Calculated properties

Task: estimate the transition-state theory on r2SCAN+rVV10 result for (cyclopentadienyl)tris(dimethylamido)hafnium adsorbed on a full inhibitor layer of methanethiol (bound by MeSH → CH3S* + ½ H2; 6.3 per nm²), less one molecule per cell, on bare ruthenium(0001) (at a gas pressure of 10 Pa, in a 1.57 nm² simulation cell) (remark: not checked against measurements; with estimated vibrations).
Answer: log10 of the equilibrium fractional coverage by the intact molecule at 250 °C, ignoring reactions -8.6

Task: estimate the r2SCAN meta-GGA result for Ti_Ag at the (111) intrinsic stacking fault in Ag (space group Fm3̄m, No. 225).
Answer: local magnetic moment on Ti in the site adjacent to the fault plane 1.33 μ_B and μ(Ti) far from the fault 1.37 μ_B